Relaxed structures from a DFT study of the reaction Al-O + H2O → Al-OH + H-O of one molecule with one Al-O bond in amorphous LaAlO3

They can include metastable forms, forms that only their symmetry keeps from distorting, and reference structures, such as a clean host or a free molecule. Many lattices were held, and may come from another functional. Learned potentials proposed many of the starting structures, and made any amorphous part.

A cell of the film after the reaction (21 Al, 2 H, 21 La and 64 O atoms), relaxed in r2SCAN+rVV10:
108
Lattice="11.4109 -0.0648 0.4733 -0.0711 11.2932 -0.0575 0.4808 -0.0543 11.5943" pbc="T T T"
La 0.848 8.686 0.405
La 4.562 11.14 0.82
O 9.385 2.596 0.948
O 6.039 9.253 0.923
Al 1.273 2.433 1.026
La 8.272 9.51 1.134
O 4.683 2.815 1.233
La 8.149 4.563 1.361
Al 0.492 5.605 1.474
Al 9.857 1.04 1.624
O 2.384 1.131 1.567
O 1.252 4.041 1.812
O 1.57 6.921 2.032
La 3.512 4.862 2.191
O 0.549 10.131 2.23
O 4.91 6.79 2.434
O 11.386 1.531 2.502
Al 1.253 0.414 2.715
Al 5.489 2.511 2.717
O 10.11 8.062 2.694
O 8.956 0.023 2.757
O 10.405 5.271 2.836
O 7.077 3.161 2.973
O 7.815 6.249 3.157
O 5.082 0.865 3.266
Al 9.476 6.62 3.464
Al 2.156 7.496 3.617
Al 5.079 8.085 3.638
O 4.605 3.579 3.844
O 3.427 8.725 3.795
Al 10.998 9.101 3.82
O 6.292 9.502 3.81
H 7.4 1.763 3.915
O 2.654 5.967 4.276
Al 5.921 11.144 4.313
O 1.759 0.375 4.385
O 0.786 8.338 4.359
La 10.91 3.416 4.532
Al 9.057 0.097 4.573
O 7.383 1.004 4.576
La 6.359 4.947 4.695
O 9.759 9.785 4.8
O 10.134 1.39 5.033
O 1.739 3.293 4.982
O 9.583 6.793 5.233
O 5.54 7.318 5.169
La 3.631 1.952 5.272
O 8.64 4.104 5.425
Al 2.206 4.926 5.585
La 7.704 8.454 5.596
O 5.011 11.057 5.829
La 2.608 9.878 5.87
O 0.591 5.382 6.073
Al 8.86 5.568 6.313
O 8.202 11.024 6.254
O 5.737 3.14 6.502
O 7.306 6.223 6.733
O 3.486 4.825 6.791
La 11.652 0.884 6.892
H 8.747 10.55 6.907
O 2.561 0.869 6.973
La 11.162 7.654 6.971
O 2.311 7.858 6.973
O 0.363 9.95 6.965
La 7.985 2.148 7.127
O 10.472 2.918 7.285
O 6.512 9.184 7.477
Al 5.481 10.637 7.511
La 4.897 7.17 7.574
Al 4.733 3.941 7.687
Al 11.143 4.446 7.797
O 9.768 5.559 7.794
O 9.089 8.509 7.992
O 4.07 9.769 8.159
O 6.405 0.563 8.458
O 5.432 5.182 8.702
Al 1.921 8.042 8.665
O 0.516 4.183 8.817
O 0.447 7.132 8.879
Al 7.591 8.821 8.861
O 9.088 0.826 9.025
O 3.926 3.033 8.969
O 7.806 3.273 9.217
O 11.741 0.885 9.288
La 2.562 1.136 9.31
La 7.856 5.574 9.33
O 3.378 7.485 9.504
O 6.59 7.587 9.579
La 10.537 10.15 9.622
O 1.756 9.538 9.675
Al 7.556 0.357 9.811
La 2.483 4.894 9.848
Al 3.581 9.536 9.925
O 8.002 9.974 10.103
La 10.374 2.529 10.202
O 4.057 11.197 10.376
La 5.78 3.156 10.662
Al 10.903 6.604 10.795
O 1.649 2.689 10.928
O 9.683 5.38 10.895
O 6.829 1.01 11.258
O 0.808 6.149 11.428
O 10.444 8.231 11.363
O 6.901 5.101 11.52
O 3.978 5.179 11.521
La 5.391 7.224 11.64
O 3.68 9.002 11.664
O 10.358 11.141 11.809

A cell of the film with the gas or its products, at a minimum along the reaction's path (21 Al, 2 H, 21 La and 64 O atoms), relaxed in r2SCAN+rVV10:
108
Lattice="11.3085 -0.0974 0.2055 -0.0969 11.4172 0.0077 0.2044 0.0072 11.6078" pbc="T T T"
O 11.05 3.255 0.431
La 3.672 5.858 0.394
Al 9.447 4.228 0.508
O 1.059 5.933 0.55
O 8.298 5.77 0.686
Al 1.251 10.456 0.707
O 2.453 3.703 0.818
O 5.309 3.869 0.919
O 0.865 0.728 0.985
O 6.275 10.059 1.004
O 3.761 1.252 1.179
O 8.263 3.04 1.181
Al 3.949 2.957 1.426
Al 0.676 4.408 1.381
O 5.403 6.906 1.649
O 0.211 9.257 1.665
La 10.139 7.169 1.815
O 8.761 11.333 1.901
O 10.271 4.836 2.132
Al 7.659 10.002 2.118
H 1.532 7.978 2.222
O 8.163 8.316 2.235
La 6.971 4.913 2.351
La 4.635 10.669 2.547
O 2.13 10.503 2.589
La 1.643 1.502 2.873
H 2.436 6.709 2.858
O 1.748 7.445 3.017
O 1.135 4.114 3.097
O 3.495 5.799 3.106
O 6.004 1.54 3.221
La 8.22 1.639 3.212
O 3.759 3.168 3.201
Al 0.542 9.985 3.24
Al 4.801 6.987 3.322
O 4.13 8.554 3.747
Al 2.695 4.446 3.835
O 6.947 10.269 3.786
O 11.189 -0.064 3.957
O 8.172 3.962 4.192
O 6.135 6.288 4.241
O 9.857 6.902 4.226
O 3.656 0.814 4.308
Al 4.782 2.171 4.262
Al 2.487 8.519 4.618
O 0.668 8.88 4.597
La 7.719 8.032 4.707
La 10.344 4.569 4.86
O 0.303 2.29 5.103
Al 10.679 0.688 5.432
O 8.991 1.132 5.443
O 2.429 4.084 5.511
Al 10.758 7.726 5.524
O 2.728 9.961 5.673
O 5.247 2.827 5.771
O 2.868 7.318 5.848
Al 3.37 0.143 5.881
O 9.58 8.91 6.096
La 6.976 4.425 6.248
La 6.977 11.281 6.233
Al 1.52 2.758 6.284
O 11.219 6.339 6.512
O 7.996 6.494 6.648
O 2.469 1.359 6.791
O 6.61 8.896 6.808
O 4.7 11.317 6.888
O 10.979 -0.062 6.977
O 9.208 4.014 7.022
La 4.256 8.8 7.168
La 2.076 5.737 7.295
Al 9.856 9.952 7.464
O 0.852 3.616 7.626
O 6.979 1.529 7.825
O 5.405 6.635 7.81
Al 7.027 7.442 7.766
O 8.443 10.793 8.012
La 4.751 2.083 8.116
La 9.385 1.909 8.163
O 6.207 4.033 8.579
La 9.75 5.826 8.589
La 1.246 11.204 8.617
O 10.798 9.219 8.715
O 2.856 9.525 8.794
O 3.538 4.624 9.014
Al 5.146 5.37 9.005
O 7.981 7.378 9.222
O 0.825 5.853 9.298
O 11.237 1.407 9.598
O 2.842 1.406 9.824
La 1.388 3.344 9.918
O 5.307 9.018 10.049
La 7.03 10.849 9.995
O 8.398 1.342 10.317
O 9.324 4.163 10.274
Al 3.582 9.12 10.329
O 5.431 1.134 10.389
Al 10.453 9.156 10.434
O 5.641 5.914 10.582
La 7.074 3.189 10.718
Al 1.097 6.885 10.677
O 2.689 7.681 10.834
O 0.429 10.354 10.802
O 10.842 7.567 11.039
O 8.906 9.75 10.978
Al 3.854 0.727 11.093
La 7.1 7.7 11.428
O 3.151 10.45 11.484
La 10.261 0.801 11.678

A cell of the film with the gas or its products, at a minimum along the reaction's path (21 Al, 2 H, 21 La and 64 O atoms), relaxed in r2SCAN+rVV10:
108
Lattice="11.3085 -0.0974 0.2055 -0.0969 11.4172 0.0077 0.2044 0.0072 11.6078" pbc="T T T"
O 11.002 3.26 0.427
Al 9.396 4.217 0.502
La 3.571 5.951 0.543
O 0.983 5.969 0.563
O 8.241 5.761 0.667
Al 1.23 10.503 0.69
O 2.396 3.748 0.832
O 0.779 0.739 1.017
O 5.275 3.879 0.992
O 6.265 10.036 0.992
O 3.738 1.285 1.154
O 8.224 3.021 1.186
Al 3.881 2.988 1.442
Al 0.619 4.412 1.379
O 2.894 8.15 1.488
H 1.917 8.297 1.484
O 0.336 9.173 1.623
O 5.414 6.853 1.809
La 10.123 7.16 1.773
O 8.726 11.317 1.956
O 10.203 4.841 2.113
Al 7.628 9.973 2.137
O 8.158 8.298 2.25
La 6.933 4.946 2.381
H 3.182 8.336 2.421
La 4.619 10.722 2.503
O 2.176 10.575 2.553
La 1.59 1.464 2.92
O 1.037 4.086 3.099
O 5.906 1.496 3.243
La 8.128 1.656 3.201
O 3.659 3.163 3.222
Al 0.722 9.824 3.215
O 3.327 5.891 3.273
Al 4.722 6.924 3.46
Al 2.587 4.464 3.846
O 3.995 8.526 3.828
O 6.87 10.207 3.786
O 11.216 11.094 4.085
O 8.108 3.943 4.221
O 9.863 6.851 4.195
Al 4.695 2.169 4.284
O 0.938 8.436 4.323
O 3.605 0.775 4.357
O 6.098 6.29 4.369
La 7.749 8.004 4.728
La 10.298 4.505 4.871
Al 2.605 8.509 4.962
O 0.281 2.188 5.063
O 8.993 1.033 5.339
Al 10.672 0.572 5.408
O 2.318 4.051 5.516
Al 10.842 7.624 5.451
O 5.19 2.855 5.771
Al 3.338 0.126 5.944
O 2.561 9.977 5.895
O 9.777 8.908 6.01
O 3.024 7.346 6.158
La 6.96 11.271 6.203
Al 1.448 2.705 6.287
La 6.926 4.429 6.287
O 11.254 6.266 6.476
O 8.06 6.489 6.669
O 2.46 1.367 6.831
O 6.66 8.874 6.836
O 4.703 11.301 6.894
O 10.942 -0.046 7.012
O 9.169 3.98 7.01
La 2.059 5.649 7.332
Al 9.866 9.921 7.44
La 4.346 8.834 7.452
O 0.737 3.527 7.627
O 6.985 1.561 7.735
Al 7.074 7.412 7.787
O 5.473 6.606 7.866
O 8.425 10.742 7.974
La 4.729 2.099 8.117
La 9.369 1.892 8.16
La 9.727 5.768 8.603
La 1.208 11.223 8.623
O 6.203 4.026 8.654
O 10.788 9.204 8.71
O 3.54 4.543 8.925
O 2.876 9.704 8.887
Al 5.118 5.359 9.062
O 0.743 5.736 9.303
O 7.984 7.366 9.267
O 11.185 1.393 9.645
O 2.825 1.437 9.828
La 1.339 3.306 9.934
O 5.239 8.988 10.044
La 7.029 10.807 9.989
O 8.344 1.31 10.305
O 9.261 4.13 10.276
O 5.424 1.103 10.366
Al 3.514 9.111 10.4
Al 10.432 9.148 10.423
Al 1.042 6.832 10.624
O 2.638 7.58 10.557
O 5.529 5.939 10.651
La 7.019 3.157 10.763
O 0.392 10.354 10.812
O 10.803 7.542 10.992
O 8.9 9.764 10.989
Al 3.841 0.738 11.073
La 7.036 7.654 11.451
O 3.118 10.489 11.494
La 10.196 0.782 11.694

A cell of the film with the gas or its products, at a minimum along the reaction's path (21 Al, 2 H, 21 La and 64 O atoms), relaxed in r2SCAN+rVV10:
108
Lattice="11.3085 -0.0974 0.2055 -0.0969 11.4172 0.0077 0.2044 0.0072 11.6078" pbc="T T T"
O 11.042 3.329 0.36
Al 9.419 4.234 0.425
O 8.211 5.716 0.571
La 3.59 5.984 0.566
Al 1.227 10.523 0.596
O 1.023 6.064 0.685
O 0.788 0.817 0.812
O 2.422 3.805 0.758
O 5.31 3.909 0.929
O 6.249 10.076 0.925
O 3.793 1.344 1.008
O 8.318 2.939 1.102
Al 0.599 4.477 1.341
Al 3.905 3.033 1.368
O 0.383 9.193 1.573
O 5.411 6.801 1.826
O 8.811 11.264 1.813
La 10.145 7.253 1.857
O 10.168 4.893 2.039
Al 7.645 9.983 2.045
O 8.092 8.298 2.244
O 2.235 10.747 2.236
La 7.079 4.769 2.355
La 4.644 10.895 2.373
La 1.549 1.494 2.765
O 1.015 4.133 3.041
O 5.861 1.658 3.13
O 3.619 3.247 3.144
Al 1.003 9.737 3.117
La 8.132 1.487 3.174
H 2.619 7.704 3.223
O 3.263 6.027 3.305
Al 4.882 6.69 3.51
O 2.66 8.653 3.505
O 6.912 10.451 3.653
Al 2.545 4.522 3.806
O 0.192 11.161 3.831
H 4.171 8.692 4.108
Al 4.639 2.241 4.214
O 8.226 3.715 4.185
O 9.596 6.743 4.228
O 3.584 0.805 4.267
O 6.181 5.839 4.306
O 5.024 8.269 4.347
O 0.445 8.525 4.455
La 7.52 7.956 4.704
La 10.312 4.452 4.857
O 0.264 2.161 5.041
O 9.085 0.826 5.22
Al 2.01 8.55 5.216
Al 10.784 0.454 5.332
O 2.223 4.122 5.462
Al 10.465 7.585 5.514
O 5.018 2.943 5.72
Al 3.296 0.181 5.866
O 2.416 10.07 5.9
O 2.817 7.383 6.132
O 9.424 8.888 6.056
La 6.989 11.244 6.136
Al 1.423 2.736 6.242
La 6.978 4.257 6.235
O 11.122 6.312 6.524
O 7.947 6.419 6.643
O 2.448 1.415 6.782
O 4.677 11.308 6.785
O 6.66 8.868 6.895
O 9.236 3.965 6.971
O 10.865 11.25 6.964
O 7.035 1.763 7.347
La 4.339 8.829 7.267
La 1.999 5.658 7.352
Al 9.764 9.909 7.437
O 0.72 3.567 7.591
O 5.359 6.622 7.825
Al 7.006 7.353 7.783
La 4.711 2.138 8.009
O 8.394 10.841 7.98
La 9.404 1.866 8.06
O 6.197 4.041 8.645
La 9.716 5.756 8.586
La 1.206 11.146 8.566
O 10.677 9.136 8.682
O 2.745 9.439 8.748
O 3.527 4.48 8.832
Al 5.072 5.351 9.011
O 7.931 7.256 9.253
O 0.835 5.783 9.397
O 11.215 1.376 9.549
O 2.85 1.419 9.685
La 1.378 3.28 9.882
O 5.229 9.035 9.902
La 7.009 10.741 9.985
O 5.448 1.106 10.229
O 8.322 1.308 10.168
O 9.29 4.094 10.21
Al 3.516 9.111 10.271
Al 10.389 9.11 10.413
O 5.424 5.986 10.596
La 7.041 3.149 10.699
Al 1.066 6.893 10.734
O 0.343 10.345 10.738
O 2.664 7.682 10.839
Al 3.864 0.755 10.942
O 10.789 7.533 11.045
O 8.815 9.62 10.972
O 3.119 10.516 11.31
La 7.078 7.578 11.435
La 10.189 0.881 11.604

A cell of the film after the reaction (21 Al, 2 H, 21 La and 64 O atoms), relaxed in r2SCAN+rVV10:
108
Lattice="11.3085 -0.0974 0.2055 -0.0969 11.4172 0.0077 0.2044 0.0072 11.6078" pbc="T T T"
O 10.979 3.301 0.4
Al 9.353 4.223 0.506
La 3.557 5.97 0.627
Al 1.156 10.483 0.617
O 8.182 5.761 0.684
O 0.965 6.032 0.661
O 2.354 3.768 0.789
O 0.749 0.769 0.874
O 5.207 3.908 0.928
O 6.208 10.044 0.978
O 3.652 1.295 1.056
O 8.2 2.991 1.157
Al 3.837 2.99 1.39
Al 0.576 4.446 1.374
O 0.11 9.258 1.543
O 5.367 6.961 1.817
La 10.04 7.18 1.797
O 8.686 11.315 1.917
O 10.159 4.839 2.114
Al 7.562 9.997 2.137
O 8.08 8.331 2.324
La 4.485 10.781 2.325
La 6.859 4.896 2.389
O 2.029 10.586 2.384
H 2.576 8.185 2.465
La 1.503 1.5 2.806
O 5.805 1.58 2.998
O 1.021 4.121 3.087
O 3.247 8.386 3.139
Al 0.554 9.879 3.106
La 8.038 1.612 3.185
O 3.578 3.134 3.165
O 3.414 5.836 3.223
Al 4.723 7.02 3.518
O 6.772 10.374 3.748
Al 2.586 4.472 3.828
O 11.146 11.188 4.005
O 3.571 0.743 4.233
Al 4.66 2.14 4.169
O 8.095 3.868 4.199
O 9.737 6.782 4.219
O 0.702 8.495 4.241
H 5.683 9.322 4.184
O 6.084 6.062 4.317
O 5.177 8.523 4.545
La 10.258 4.473 4.837
La 7.638 7.907 4.797
Al 2.397 8.488 4.761
O 0.237 2.228 5.051
Al 10.641 0.604 5.385
O 8.955 1.037 5.352
Al 10.708 7.621 5.435
O 2.332 4.064 5.502
O 5.221 2.74 5.67
O 2.549 9.953 5.666
Al 3.292 0.117 5.829
O 2.964 7.281 5.841
O 9.647 8.908 5.987
La 6.896 4.389 6.243
La 6.935 11.277 6.223
Al 1.431 2.729 6.256
O 11.21 6.308 6.478
O 2.416 1.347 6.739
O 7.958 6.474 6.716
O 4.63 11.274 6.819
O 9.141 3.989 6.998
O 6.686 8.917 7.01
O 10.869 11.321 6.955
La 4.321 8.789 7.165
La 2.022 5.699 7.287
Al 9.829 9.922 7.403
O 0.738 3.582 7.596
O 6.925 1.556 7.724
O 5.367 6.623 7.856
Al 7 7.394 7.872
La 4.674 2.105 8.05
O 8.455 10.827 7.965
La 9.348 1.893 8.131
O 6.155 4.037 8.639
La 9.711 5.779 8.615
La 1.19 11.169 8.582
O 10.713 9.149 8.666
O 2.791 9.465 8.73
O 3.494 4.502 8.826
Al 5.043 5.351 9.043
O 7.939 7.274 9.324
O 0.831 5.803 9.353
O 11.169 1.382 9.582
O 2.786 1.406 9.715
La 1.314 3.311 9.902
La 6.981 10.799 9.911
O 5.24 9.022 10.015
O 5.377 1.105 10.307
O 8.306 1.319 10.26
O 9.238 4.149 10.268
Al 3.51 9.103 10.279
Al 10.372 9.12 10.388
O 5.4 5.973 10.633
La 6.99 3.154 10.729
Al 1.04 6.886 10.716
O 0.35 10.338 10.718
O 2.62 7.701 10.868
O 8.836 9.741 10.945
Al 3.787 0.738 10.98
O 10.757 7.53 10.999
O 3.083 10.477 11.391
La 6.98 7.664 11.473
La 10.138 0.779 11.645

A cell of the film with the gas or its products, at a minimum along the reaction's path (21 Al, 2 H, 21 La and 64 O atoms), relaxed in r2SCAN+rVV10:
108
Lattice="11.3085 -0.0974 0.2055 -0.0969 11.4172 0.0077 0.2044 0.0072 11.6078" pbc="T T T"
O 11.002 3.273 0.416
Al 9.422 4.286 0.428
O 8.248 5.827 0.571
O 0.971 5.998 0.557
La 3.48 6.077 0.586
Al 1.219 10.455 0.688
O 2.404 3.826 0.837
O 6.365 10.088 0.87
H 6.483 0.181 1.002
O 0.836 0.725 1.003
O 3.798 1.406 1.144
O 8.263 3.142 1.164
O 5.298 4.012 1.157
O 6.367 1.142 1.348
H 5.388 1.306 1.277
Al 0.596 4.435 1.359
Al 3.865 3.123 1.503
O 0.179 9.254 1.614
O 4.853 7.645 1.73
La 10.103 7.221 1.764
O 8.777 11.25 1.993
O 10.198 4.918 2.052
Al 7.642 9.939 2.129
O 8.043 8.224 2.204
La 7.087 5.049 2.414
La 4.522 10.208 2.449
O 2.181 10.448 2.503
La 1.647 1.428 2.921
O 1.011 4.037 3.042
La 8.131 1.72 3.101
O 3.207 5.964 3.189
Al 0.688 9.791 3.188
O 3.665 3.207 3.298
Al 4.519 7.105 3.403
O 6.732 10.158 3.689
Al 2.521 4.513 3.814
O 0.005 11.211 3.884
O 5.984 6.402 4.051
O 3.915 8.605 4.12
O 8.221 4.054 4.164
O 9.812 6.885 4.196
O 3.703 0.793 4.345
O 6.27 1.9 4.328
O 0.855 8.468 4.367
Al 4.62 2.322 4.554
La 7.659 7.946 4.758
La 10.363 4.544 4.882
O 0.262 2.206 5.044
Al 2.454 8.613 5.113
O 8.999 0.982 5.186
Al 10.671 0.585 5.362
O 2.07 4.197 5.458
Al 10.759 7.654 5.477
Al 3.33 0.19 5.941
La 6.994 -0.014 6.012
O 4.661 3.219 6.043
O 9.672 8.922 6.019
O 2.417 10.106 6.001
Al 1.396 2.761 6.273
La 6.971 4.042 6.278
O 2.848 7.465 6.322
O 11.185 6.311 6.516
O 7.859 6.321 6.625
O 2.427 1.434 6.799
O 6.632 8.817 6.8
O 4.781 -0.036 6.911
O 10.877 -0.004 6.988
O 9.257 3.947 6.99
O 6.996 1.858 7.408
La 2.091 5.648 7.369
La 4.346 8.903 7.444
Al 9.77 9.983 7.409
O 0.729 3.529 7.668
Al 6.961 7.317 7.747
O 8.332 10.856 7.889
O 5.312 6.658 7.969
La 9.407 1.913 8.167
La 4.638 2.189 8.175
La 1.194 11.228 8.543
La 9.703 5.769 8.565
O 10.722 9.274 8.667
O 6.192 4.046 8.792
O 2.838 9.705 8.908
O 3.511 4.538 9.054
Al 5.09 5.369 9.151
O 7.921 7.363 9.207
O 0.781 5.816 9.31
O 11.184 1.368 9.656
O 2.794 1.431 9.848
La 1.33 3.32 9.948
La 7.036 10.79 9.892
O 5.236 9.04 10.002
O 9.3 4.127 10.224
O 5.403 1.067 10.32
O 8.335 1.31 10.257
Al 3.529 9.175 10.397
Al 10.444 9.178 10.385
Al 1.025 6.901 10.649
O 5.462 6.013 10.742
O 2.593 7.737 10.795
O 0.433 10.348 10.774
La 7.011 3.096 10.867
O 8.919 9.816 10.933
O 10.772 7.576 10.97
Al 3.83 0.762 11.085
La 7.024 7.691 11.376
O 3.181 10.491 11.57
La 10.216 0.737 11.687

A cell of the film with the gas or its products, at a minimum along the reaction's path (21 Al, 2 H, 21 La and 64 O atoms), relaxed in r2SCAN+rVV10:
108
Lattice="11.3085 -0.0974 0.2055 -0.0969 11.4172 0.0077 0.2044 0.0072 11.6078" pbc="T T T"
O 1.113 5.751 0.341
O 11.043 3.19 0.456
Al 9.476 4.294 0.492
La 3.614 5.786 0.499
O 8.257 5.808 0.634
Al 1.086 10.486 0.592
O 2.56 3.587 0.974
O 5.3 3.975 0.967
O 6.251 10.071 0.981
O 0.709 0.702 1.098
O 3.45 1.135 1.133
H 5.92 1.241 1.116
O 8.299 3.096 1.145
Al 0.698 4.357 1.335
H 2.973 0.335 1.567
Al 4.163 2.804 1.595
O 0.309 9.246 1.625
O 5.319 6.98 1.678
La 10.146 7.252 1.77
O 8.801 -0.043 1.891
O 5.725 1.58 2.012
O 10.329 4.951 2.009
Al 7.658 10.001 2.086
O 8.145 8.317 2.251
La 6.974 5.038 2.374
O 2.3 10.634 2.455
La 4.725 10.554 2.679
La 1.511 1.576 2.969
O 1.052 4.034 3.047
O 3.249 5.952 3.143
La 8.024 1.734 3.165
Al 0.85 9.861 3.159
O 3.823 3.213 3.331
Al 4.662 6.978 3.329
O 6.852 10.282 3.731
Al 2.609 4.491 3.765
O 4.025 8.552 3.811
O 0.076 11.206 3.921
O 8.262 4.055 4.128
O 6.05 6.326 4.199
O 9.897 6.915 4.173
O 0.977 8.486 4.293
O 3.751 0.861 4.394
O 6.333 1.965 4.655
Al 4.659 2.372 4.676
La 7.73 7.956 4.739
La 10.381 4.579 4.854
Al 2.64 8.52 4.919
O 0.213 2.205 5.073
O 9.005 0.932 5.203
Al 10.674 0.541 5.388
O 2.107 4.137 5.397
Al 10.868 7.704 5.427
O 2.651 10.016 5.809
Al 3.352 0.183 5.953
O 9.745 8.934 6.007
La 7.024 -0.011 6.125
O 4.619 3.306 6.146
O 3.063 7.38 6.121
La 6.998 4.089 6.245
Al 1.403 2.75 6.264
O 11.29 6.347 6.456
O 7.951 6.353 6.597
O 2.365 1.37 6.78
O 6.686 8.835 6.77
O 4.768 0.002 6.989
O 10.882 -0.039 7.021
O 9.286 3.959 6.981
La 2.173 5.663 7.265
La 4.373 8.905 7.412
Al 9.753 9.952 7.44
O 7.012 1.853 7.518
O 0.795 3.581 7.644
Al 7.027 7.335 7.718
O 5.36 6.702 7.903
O 8.344 10.842 7.987
La 9.4 1.908 8.148
La 4.666 2.227 8.192
La 9.784 5.824 8.501
La 1.151 11.214 8.594
O 6.229 4.105 8.668
O 10.67 9.211 8.698
O 2.685 9.498 8.809
O 3.544 4.59 9.069
Al 5.125 5.412 9.057
O 0.835 5.898 9.181
O 7.976 7.309 9.182
O 11.193 1.444 9.632
O 2.781 1.451 9.745
La 1.327 3.41 9.908
O 5.177 9.154 9.944
La 6.996 10.86 10.056
O 8.297 1.397 10.266
O 9.411 4.206 10.268
Al 3.459 9.126 10.326
Al 10.35 9.137 10.408
O 5.379 1.186 10.534
O 5.599 5.961 10.634
Al 1.121 6.871 10.599
La 7.097 3.355 10.748
O 2.693 7.653 10.845
O 0.229 10.433 10.768
Al 3.748 0.719 10.981
O 10.89 7.587 11.019
O 8.774 9.615 10.989
La 7.05 7.671 11.398
O 2.963 10.501 11.365
La 10.184 0.949 11.704

A cell of the film after the reaction (21 Al, 2 H, 21 La and 64 O atoms), relaxed in r2SCAN+rVV10:
108
Lattice="11.3085 -0.0974 0.2055 -0.0969 11.4172 0.0077 0.2044 0.0072 11.6078" pbc="T T T"
O 1.126 5.717 0.301
O 11.042 3.176 0.469
Al 9.481 4.297 0.499
La 3.616 5.775 0.491
O 8.25 5.807 0.643
Al 1.071 10.482 0.572
O 2.562 3.573 0.984
O 5.298 3.967 0.958
O 6.247 10.075 0.986
O 0.708 0.691 1.094
O 3.452 1.122 1.146
H 5.929 1.243 1.122
O 8.304 3.097 1.149
Al 0.705 4.351 1.331
H 2.97 0.318 1.583
Al 4.168 2.796 1.598
O 0.324 9.243 1.62
O 5.321 6.971 1.675
La 10.138 7.263 1.769
O 8.798 -0.04 1.887
O 5.73 1.583 2.017
O 10.345 4.967 1.996
Al 7.655 10.006 2.089
O 8.141 8.322 2.256
La 6.964 5.03 2.375
O 2.312 10.642 2.476
La 4.728 10.563 2.691
La 1.508 1.578 2.96
O 1.051 4.036 3.046
O 3.246 5.954 3.137
La 8.029 1.735 3.172
Al 0.857 9.866 3.156
O 3.833 3.219 3.332
Al 4.662 6.977 3.325
O 6.857 10.29 3.737
Al 2.611 4.491 3.76
O 4.029 8.552 3.805
O 0.071 11.206 3.913
O 8.269 4.057 4.126
O 6.047 6.323 4.198
O 9.898 6.918 4.17
O 0.979 8.491 4.291
O 3.755 0.87 4.402
O 6.336 1.976 4.66
Al 4.661 2.38 4.684
La 7.729 7.956 4.74
La 10.384 4.582 4.855
Al 2.644 8.523 4.914
O 0.215 2.202 5.073
O 9.006 0.928 5.212
Al 10.677 0.537 5.388
O 2.111 4.134 5.392
Al 10.87 7.707 5.422
O 2.659 10.018 5.806
Al 3.353 0.187 5.957
O 9.744 8.935 6.003
La 7.022 -0.011 6.13
O 3.066 7.382 6.116
O 4.619 3.311 6.155
La 6.999 4.09 6.246
Al 1.405 2.749 6.262
O 11.292 6.349 6.448
O 7.95 6.355 6.595
O 2.365 1.37 6.786
O 6.685 8.836 6.773
O 4.768 0.003 6.998
O 10.886 -0.045 7.021
O 9.287 3.96 6.981
La 2.18 5.662 7.257
La 4.37 8.906 7.413
Al 9.752 9.949 7.438
O 7.012 1.853 7.522
O 0.798 3.585 7.641
Al 7.026 7.334 7.718
O 5.358 6.702 7.902
O 8.345 10.841 7.99
La 9.398 1.903 8.141
La 4.663 2.227 8.201
La 9.788 5.83 8.496
La 1.148 11.217 8.598
O 6.228 4.106 8.668
O 10.664 9.197 8.693
O 2.679 9.495 8.809
O 3.543 4.593 9.076
Al 5.125 5.412 9.056
O 0.836 5.912 9.161
O 7.975 7.301 9.181
O 11.188 1.449 9.628
O 2.772 1.458 9.753
La 1.317 3.421 9.908
O 5.173 9.157 9.946
La 6.989 10.863 10.061
O 8.293 1.401 10.265
O 9.426 4.214 10.276
Al 3.455 9.126 10.328
Al 10.338 9.128 10.401
O 5.37 1.185 10.537
O 5.603 5.959 10.632
Al 1.124 6.869 10.589
La 7.104 3.365 10.748
O 0.209 10.432 10.76
O 2.691 7.654 10.852
Al 3.738 0.723 10.989
O 10.893 7.585 11.021
O 8.762 9.599 10.986
La 7.047 7.67 11.4
O 2.949 10.502 11.361
La 10.18 0.958 11.703
